CaAtF (P4/nmm) / r2SCAN+rVV10 / CBM effective mass: 0.26 m0
rhodochrosite (MnCO3) (R-3c) / r2SCAN+U / CBM effective mass: 1.50 m0